Relaxed structures from a DFT study of NH2 adsorbed on fluorinated hexagonal La2O3(0001), with 15.0 F per nm²

They can include metastable forms and reference structures, such as a clean host or a free molecule. Learned potentials proposed many of the starting structures, and made any amorphous part.

A slab (F18H2La36NO45, net moment 1 μB), relaxed in r2SCAN+rVV10 with the first 45 atoms held:
102
Lattice="11.7859 0 0 -5.893 10.2069 0 0 0 28" pbc="T T F"
O 1.963 1.134 5
O 5.891 1.134 5
O 9.82 1.134 5
O -0.001 4.536 5
O 3.927 4.536 5
O 7.856 4.536 5
O -1.966 7.938 5
O 1.963 7.938 5
O 5.891 7.938 5
La -0.001 2.267 5.603
La 3.928 2.267 5.603
La 7.856 2.267 5.603
La -1.965 5.67 5.603
La 1.963 5.67 5.603
La 5.892 5.67 5.603
La -3.93 9.072 5.603
La -0.001 9.072 5.603
La 3.928 9.072 5.603
O 3.926 0 7.106
O 7.855 0 7.106
O 11.784 0 7.106
O 1.962 3.402 7.106
O 5.891 3.402 7.106
O 9.82 3.402 7.106
O -0.002 6.805 7.106
O 3.926 6.805 7.106
O 7.855 6.805 7.106
La 1.96 1.131 8.585
La 5.888 1.131 8.585
La 9.817 1.131 8.585
La -0.005 4.533 8.585
La 3.924 4.533 8.585
La 7.853 4.533 8.585
La -1.969 7.936 8.585
La 1.96 7.936 8.585
La 5.888 7.936 8.585
O -0.004 2.265 9.241
O 3.924 2.265 9.241
O 7.853 2.265 9.241
O -1.968 5.668 9.241
O 1.96 5.668 9.241
O 5.889 5.668 9.241
O -3.933 9.07 9.241
O -0.004 9.07 9.241
O 3.924 9.07 9.241
O 2.006 1.101 10.957
O -2.032 7.898 10.977
O 5.875 7.995 10.975
O 9.707 1.039 11.111
O 5.889 1.281 11.118
O 3.963 4.525 11.144
O 7.942 4.479 11.148
O -0.012 4.567 11.119
O 1.982 7.91 11.133
La 0.022 2.175 11.747
La 7.881 2.247 11.738
La 3.816 2.258 11.672
La 1.968 5.638 11.743
La -1.913 5.741 11.72
La 5.969 5.787 11.715
La 3.94 8.983 11.697
La -3.931 9.086 11.733
La -0.101 9.101 11.746
O 1.742 3.009 13.181
O -0.295 7.225 13.224
O 4.463 6.736 13.261
O -4.072 7.22 13.387
O -2.14 10.015 13.373
O -5.586 10.2 13.392
O -1.305 2.854 13.539
O 1.173 9.951 13.528
F 6.173 4.336 13.656
F 4.31 2.546 14.081
O 1.94 5.699 14.142
F -2.109 5.35 14.219
F 3.659 9.21 14.162
F 7.834 2.402 14.293
La 2.172 1.193 14.759
La 0.161 4.291 14.823
La -2.078 7.809 14.771
La 1.602 7.901 14.834
La 5.833 8.132 14.781
La 3.98 4.92 14.903
La 5.92 1.012 15.117
La 9.943 1.219 15.112
La 7.801 4.563 15.552
F -3.916 9.141 15.636
F 0.233 2.097 15.86
F 2.33 3.585 15.929
F 5.93 5.982 15.916
F -0.125 6.399 15.924
F -0.268 8.996 15.892
F 3.547 7.068 15.973
F 7.952 0.394 16.213
F 5.928 3.233 16.174
F 3.904 0.908 16.287
F 9.699 3.37 16.272
F 5.183 9.776 16.312
F -3.185 6.542 16.427
N 7.658 4.501 18.229
H 8.196 5.158 18.797
H 7.065 3.964 18.865

A slab (F18H2La36NO45, net moment 1 μB), relaxed in r2SCAN+rVV10 with the first 45 atoms held:
102
Lattice="11.7859 0 0 -5.893 10.2069 0 0 0 28" pbc="T T F"
O 1.963 1.134 5
O 5.891 1.134 5
O 9.82 1.134 5
O -0.001 4.536 5
O 3.927 4.536 5
O 7.856 4.536 5
O -1.966 7.938 5
O 1.963 7.938 5
O 5.891 7.938 5
La -0.001 2.267 5.603
La 3.928 2.267 5.603
La 7.856 2.267 5.603
La -1.965 5.67 5.603
La 1.963 5.67 5.603
La 5.892 5.67 5.603
La -3.93 9.072 5.603
La -0.001 9.072 5.603
La 3.928 9.072 5.603
O 3.926 0 7.106
O 7.855 0 7.106
O 11.784 0 7.106
O 1.962 3.402 7.106
O 5.891 3.402 7.106
O 9.82 3.402 7.106
O -0.002 6.805 7.106
O 3.926 6.805 7.106
O 7.855 6.805 7.106
La 1.96 1.131 8.585
La 5.888 1.131 8.585
La 9.817 1.131 8.585
La -0.005 4.533 8.585
La 3.924 4.533 8.585
La 7.853 4.533 8.585
La -1.969 7.936 8.585
La 1.96 7.936 8.585
La 5.888 7.936 8.585
O -0.004 2.265 9.241
O 3.924 2.265 9.241
O 7.853 2.265 9.241
O -1.968 5.668 9.241
O 1.96 5.668 9.241
O 5.889 5.668 9.241
O -3.933 9.07 9.241
O -0.004 9.07 9.241
O 3.924 9.07 9.241
O 2.008 1.123 10.961
O -2.012 7.889 10.96
O 5.868 7.995 10.96
O 9.725 1.05 11.101
O 5.887 1.26 11.092
O 7.938 4.471 11.137
O -0.015 4.538 11.158
O 3.962 4.533 11.181
O 1.969 7.931 11.165
La 7.87 2.232 11.714
La 3.835 2.266 11.675
La -1.918 5.739 11.709
La 5.981 5.801 11.727
La 3.944 8.981 11.699
La -3.919 9.075 11.709
La 0.018 2.162 11.777
La 1.955 5.654 11.767
La -0.126 9.103 11.77
O 1.807 2.976 13.199
O 4.464 6.814 13.238
O -0.314 7.195 13.206
O -4.089 7.228 13.36
O -2.221 9.925 13.351
O -5.409 10.181 13.4
O 1.057 9.999 13.62
O -1.197 2.703 13.704
F 6.184 4.338 13.672
F 4.389 2.371 14.123
F 3.72 9.395 14.12
F 7.86 2.41 14.177
F -2.189 5.254 14.166
O 1.953 5.68 14.155
La 2.176 1.128 14.643
La -2.113 7.721 14.738
La 5.827 8.164 14.776
La 0.185 4.253 14.893
La 4.016 4.915 14.886
La 1.588 7.92 14.873
La 6.112 1.047 15.313
La 9.888 1.299 15.425
La 7.798 4.445 15.65
F -3.845 9.145 15.731
F 6.005 6.01 15.856
F -0.113 6.443 15.904
F 3.597 7.085 15.921
F -0.466 9.073 15.913
F 0.328 2.027 15.951
F 2.417 3.55 15.974
F 5.625 3.417 16.18
F 2.09 9.94 16.179
F -1.784 3.659 16.306
F -3.159 6.417 16.448
F 5.199 9.765 16.37
F 7.88 2.24 16.654
N 3.805 1.125 16.901
H 3.579 2.022 17.342
H 3.542 0.386 17.558

A slab (F18H2La36NO45, net moment 1 μB), relaxed in r2SCAN+rVV10 with the first 45 atoms held:
102
Lattice="11.7859 0 0 -5.893 10.2069 0 0 0 28" pbc="T T F"
O 1.963 1.134 5
O 5.891 1.134 5
O 9.82 1.134 5
O -0.001 4.536 5
O 3.927 4.536 5
O 7.856 4.536 5
O -1.966 7.938 5
O 1.963 7.938 5
O 5.891 7.938 5
La -0.001 2.267 5.603
La 3.928 2.267 5.603
La 7.856 2.267 5.603
La -1.965 5.67 5.603
La 1.963 5.67 5.603
La 5.892 5.67 5.603
La -3.93 9.072 5.603
La -0.001 9.072 5.603
La 3.928 9.072 5.603
O 3.926 0 7.106
O 7.855 0 7.106
O 11.784 0 7.106
O 1.962 3.402 7.106
O 5.891 3.402 7.106
O 9.82 3.402 7.106
O -0.002 6.805 7.106
O 3.926 6.805 7.106
O 7.855 6.805 7.106
La 1.96 1.131 8.585
La 5.888 1.131 8.585
La 9.817 1.131 8.585
La -0.005 4.533 8.585
La 3.924 4.533 8.585
La 7.853 4.533 8.585
La -1.969 7.936 8.585
La 1.96 7.936 8.585
La 5.888 7.936 8.585
O -0.004 2.265 9.241
O 3.924 2.265 9.241
O 7.853 2.265 9.241
O -1.968 5.668 9.241
O 1.96 5.668 9.241
O 5.889 5.668 9.241
O -3.933 9.07 9.241
O -0.004 9.07 9.241
O 3.924 9.07 9.241
O 2.002 1.093 10.958
O -2.025 7.908 10.975
O 5.873 7.997 10.969
O 9.709 1.04 11.114
O 5.887 1.268 11.123
O 3.957 4.517 11.142
O 7.946 4.484 11.14
O -0.004 4.562 11.12
O 1.975 7.917 11.144
La 0.025 2.175 11.746
La 3.812 2.253 11.673
La 7.875 2.254 11.715
La -1.903 5.75 11.712
La 5.967 5.79 11.703
La 3.944 8.981 11.704
La -3.933 9.076 11.736
La 1.973 5.644 11.751
La -0.098 9.099 11.776
O 1.759 2.98 13.182
O 4.441 6.733 13.224
O -0.324 7.217 13.223
O -4.086 7.18 13.393
O -2.188 9.979 13.377
O -5.614 10.173 13.401
O -1.285 2.845 13.556
F 6.153 4.301 13.61
O 1.14 9.94 13.626
F 4.324 2.502 14.087
F 7.829 2.414 14.222
F -2.098 5.338 14.185
O 1.928 5.661 14.157
F 3.617 9.209 14.177
La 2.168 1.167 14.757
La -2.094 7.799 14.782
La 5.793 8.121 14.779
La 0.159 4.263 14.853
La 3.983 4.878 14.884
La 1.584 7.853 14.886
La 9.92 1.229 15.108
La 5.924 1.027 15.185
La 7.808 4.561 15.45
F -3.961 9.116 15.655
F 0.216 2.04 15.877
F 2.331 3.547 15.926
F 5.965 5.958 15.858
F -0.161 6.379 15.922
F 3.644 7.002 15.913
F -0.313 9.006 15.909
F 5.942 3.299 16.167
F 9.699 3.423 16.242
F 3.881 0.91 16.306
F 7.943 0.894 16.416
F -3.186 6.464 16.421
F 5.021 9.705 16.368
N 2.158 8.701 17.38
H 3.143 8.893 17.582
H 1.613 9.051 18.169

A slab (F18H2La36NO45, net moment 1 μB), relaxed in r2SCAN+rVV10 with the first 45 atoms held:
102
Lattice="11.7859 0 0 -5.893 10.2069 0 0 0 28" pbc="T T F"
O 1.963 1.134 5
O 5.891 1.134 5
O 9.82 1.134 5
O -0.001 4.536 5
O 3.927 4.536 5
O 7.856 4.536 5
O -1.966 7.938 5
O 1.963 7.938 5
O 5.891 7.938 5
La -0.001 2.267 5.603
La 3.928 2.267 5.603
La 7.856 2.267 5.603
La -1.965 5.67 5.603
La 1.963 5.67 5.603
La 5.892 5.67 5.603
La -3.93 9.072 5.603
La -0.001 9.072 5.603
La 3.928 9.072 5.603
O 3.926 0 7.106
O 7.855 0 7.106
O 11.784 0 7.106
O 1.962 3.402 7.106
O 5.891 3.402 7.106
O 9.82 3.402 7.106
O -0.002 6.805 7.106
O 3.926 6.805 7.106
O 7.855 6.805 7.106
La 1.96 1.131 8.585
La 5.888 1.131 8.585
La 9.817 1.131 8.585
La -0.005 4.533 8.585
La 3.924 4.533 8.585
La 7.853 4.533 8.585
La -1.969 7.936 8.585
La 1.96 7.936 8.585
La 5.888 7.936 8.585
O -0.004 2.265 9.241
O 3.924 2.265 9.241
O 7.853 2.265 9.241
O -1.968 5.668 9.241
O 1.96 5.668 9.241
O 5.889 5.668 9.241
O -3.933 9.07 9.241
O -0.004 9.07 9.241
O 3.924 9.07 9.241
O 2.008 1.123 10.96
O -2.012 7.889 10.959
O 5.868 7.995 10.961
O 9.725 1.05 11.102
O 5.887 1.26 11.092
O 7.938 4.471 11.137
O -0.016 4.538 11.159
O 3.963 4.533 11.181
O 1.97 7.93 11.166
La 7.869 2.232 11.714
La 3.834 2.265 11.675
La -1.919 5.74 11.709
La 5.981 5.801 11.727
La 3.944 8.981 11.7
La -3.918 9.076 11.708
La 0.02 2.162 11.778
La 1.955 5.653 11.768
La -0.125 9.103 11.769
O 1.808 2.975 13.197
O 4.466 6.814 13.24
O -0.314 7.197 13.207
O -2.22 9.928 13.348
O -4.085 7.228 13.36
O -5.407 10.18 13.401
O 1.06 10.003 13.618
O -1.194 2.701 13.708
F 6.187 4.339 13.673
F 4.391 2.373 14.124
F 3.722 9.395 14.121
F 7.864 2.412 14.177
F -2.186 5.253 14.167
O 1.954 5.682 14.155
La 2.178 1.127 14.643
La -2.111 7.722 14.738
La 5.83 8.165 14.775
La 0.187 4.253 14.892
La 4.018 4.918 14.884
La 1.591 7.921 14.872
La 6.116 1.049 15.309
La 9.892 1.299 15.426
La 7.801 4.446 15.65
F -3.842 9.146 15.731
F 6.007 6.011 15.857
F -0.111 6.445 15.904
F 3.598 7.085 15.923
F -0.464 9.077 15.911
F 0.332 2.027 15.954
F 2.42 3.55 15.974
F 5.627 3.418 16.182
F 2.091 9.941 16.179
F -1.782 3.659 16.307
F -3.156 6.418 16.448
F 5.203 9.765 16.372
F 7.881 2.241 16.655
N 3.806 1.141 16.906
H 3.591 2.048 17.332
H 3.561 0.416 17.584
